AlGaB₃N₂P₃ (Cm) by MACE-MPA-0 (machine-learned potential) (remark: doubtful: the cell and its end members may not have kept one structure) -> energy of mixing from Al2B3N2P3 and Ga2B3N2P3 in the Cm structure 49.30 meV/atom